Task: estimate the DFT-HSE06 result for H interstitial near the amorphous Al2O3/amorphous In3GaZn2O8 interface (amorphous In3GaZn2O8 layer, 2.8 Å away from interface 1, bonded to 1 oxygen when the charge is +1, and to 1 indium and 1 zinc when it is -1) (remark: one site in one model).
Answer: net spin magnetic moment in charge state 0 1 μB, nearest-neighbor distance of the H atom, to Zn, charge state 0 1.826 Å, IAO partial charge on H (charge state 0) -0.04 e and Hirshfeld spin population of the most spin-polarized atom, H, charge state 0 0.42 μB

Q: What does DFT-HSE06 give for a vacant N site with F introduced at the defect near the boundary between Si3N4 and (001)-oriented Si (Si side of interface 1, d = 0.1 Å) (remark: one site in one model)?
A: The net spin magnetic moment in charge state +1 is 1 μB, the nearest-neighbor distance of the F atom, to Si, charge state +1 is 1.639 Å, the IAO partial charge on F (charge state +1) is -0.54 e and the Hirshfeld spin population of the most spin-polarized atom, Si, charge state +1 is 0.39 μB.

Task: estimate the DFT-HSE06 result for near-interface P_In in an Al2O3/InP(001) stack with an In-terminated InP surface (0.9 Å into the InP from interface 1, the upper cation-terminated (001) face of InP against Al2O3, at a site bonded to 3 O + 2 P) (remark: one site in one model; a charge may be bound only by the small cell).
Answer: net spin magnetic moment in charge state -2 0.00 μB, nearest-neighbor distance of the P atom, to O, charge state -2 1.735 Å and IAO partial charge on P (charge state -2) 0.42 e

Task: estimate the DFT-HSE06 result for a Si vacancy near the interface of pseudomorphic Si0.5Ge0.5 on Si(001) (0.7 Å into Si from interface 1, site bonded to 1 Ge and 3 Si) (remark: one site in one model).
Answer: net spin magnetic moment in charge state +1 1 μB, shortest distance between neighboring atoms across the vacancy, Si-Ge, charge state +1 3.09 Å and Hirshfeld spin population of the most spin-polarized atom, Si, charge state +1 0.43 μB